First-principles data

Q: What does r2SCAN with HSE06 band edges give for Nb on Si's site in zinc-blende GeSi (space group F-43m) (remark: less sure for a partly filled d or f shell)?
A: The transition level above valence band (+1/0) is 0.17 eV, the transition level above valence band (0/-1) is 0.44 eV and the transition level below conduction band (0/-1) is 0.66 eV.

Q: What does RPBE//r2SCAN+rVV10 give for the etch reaction HfF4(s) + DME(g) → HfF4(DME)(g) (DME = 1,2-dimethoxyethane) of bulk solid phase of HfF<sub>4</sub> (space group C2/c) (remark: only r2SCAN+rVV10 has a lab check's verdict)?
A: The overall reaction energy per atom removed is 0.00 eV.

Task: estimate the r2SCAN+rVV10 result for the short-circuited Ru(0001)/Pca2_1-ZrO<sub>2</sub>(111)/Ru(0001) heterostructure (6 cation planes thick, hcp Ru strained to fit the film, abrupt single-domain model, polarization counted from cubic fluorite, with 1/2 O removed and 1/2 N added for each outermost cation at its top interface, polarized toward the top interface) (remark: not checked against measurements).
Answer: out-of-plane polarization in the film's middle as a share of the bulk's 95 %

Q: What does rev-vdW-DF2 give for the reaction 3 Rh(acac)3(g) + 4 SiH3CH3(g) → Rh3Si4(s) + 9 CH3CCH(g) + 4 CH2CO(g) + 14 CO(g) + 43/2 H2(g) (acac: acetylacetonate) (remark: this method missed its lab check, putting depositions too far uphill)?
A: The electronic reaction energy is 40.70 eV, the reaction free energy with each gas at 1 bar (200 °C) is 5.99 eV, the reaction free energy with each gas at 1 bar (300 °C) is -0.08 eV and the reaction free energy with each gas at 1 bar (400 °C) is -6.16 eV.